First-principles data

With r2SCAN+rVV10, we obtain for the (100) facet of Sr4PbS5 [No. 139] (6.3 Å film) an ionization potential (IP) of 3.79 eV. With DFT (r2SCAN), we obtain for the (100) facet of MgGa2GeO6 [No. 15] (8.3 Å film) an ionization potential (IP) of 7.70 eV.